Calculations on CoCu11 [C2/m] with r2SCAN+rVV10 yield a density of states within about 0.4 eV of the Fermi level of 0.333 states/eV per atom, a spin polarisation near the Fermi level of -15.25 % and a largest spin moment on one atom of 1.891 μB.
Calculations on NbCu2 [Immm, #71] with HSE06 yield a lowest optical phonon at the zone centre (negative if imaginary) of 116.4 cm⁻¹.
With PBEsol, we obtain for CoNiPt2 [Pmm2] a volume of 12.9 Å³/atom.
Calculations on NiCdC6N6 [Fm-3m, #225] with PBEsol yield a theoretical band gap of 3.47 eV.
Calculations on Ba3OS2 [P-3m1, #164] (P-3m1 chemical order, 33% hetero-pairs) with HSE06 yield a volume of 28.5 Å³/atom.
With rev-vdW-DF2, we obtain for CoTeCl [C2/m, #12] a volume of 21.1 Å³/atom.
With PBEsol, we obtain for BaMgAg2V2O8 [P-3, #147] (-0.8% uniaxial deformation along [0001]) an energy relative to the unstrained cell of 0.374 meV/atom and a uniaxial stress, positive in tension of -0.705 GPa.
With HSE06, we obtain for Ge4SSeTe2 [Fmm2] a volume of 25.1 Å³/atom.
With WC, we obtain for SrYFe2O5 [P4/mmm, #123] a density of states within about 0.2 eV of the Fermi level of 0.434 states/eV per atom, a spin polarisation near the Fermi level of -41.36 % and a largest spin moment on one atom of 3.099 μB.
Calculations on Ba2SrCu3In9 [Fmm2] (on the lattice of Ba2SrAu3In9) with r2SCAN yield a density of states within about 0.4 eV of the Fermi level of 0.430 states/eV per atom.
Calculations on CClN [I4mm, #107] (P = 3 GPa) with RS-DDH yield a theoretical band gap of 8.16 eV.
With BEEF-vdW, we obtain for CaFe5 [P6/mmm, #191] a magnetic moment of 1.91 μB/atom.